{"compound": "*HCOO → *HCO + *O over Mo(111)", "method": "RPBE//rev-vdW-DF2", "ETS − EIS, with the adsorbed reactant as initial state [eV]": 0.83}
{"compound": "the reaction chain-C6* → CCCC* + C2* on Si-terminated IrSi(011) (axes b < a < c)", "system": "chain-C6: a chain of bare carbon atoms", "method": "r²SCAN+rVV10//rev-vdW-DF2", "remark": "the same calculation in rev-vdW-DF2 missed its lab check", "ETS − EIS, with the adsorbed reactant as initial state [eV]": 1.71}
{"compound": "dissociation of CNH* into NH* and C* on Si-terminated RhSi(011) (MnP structure, lattice parameters b < a < c)", "method": "rev-vdW-DF2", "remark": "this method missed its lab check; the barrier may be too low, as DFT didn't follow the whole path", "ETS − EIS, with the adsorbed reactant as initial state [eV]": 2.37}
{"compound": "splitting of chemisorbed SiClF3 into adsorbed SiClF2 and a fluorine adatom on Si-terminated CoSi2(111)", "method": "rev-vdW-DF2", "remark": "this method missed its lab check", "ETS − EIS, with the adsorbed reactant as initial state [eV]": 1.06, "transition-state energy relative to the gas-phase reactant [eV]": 0.80}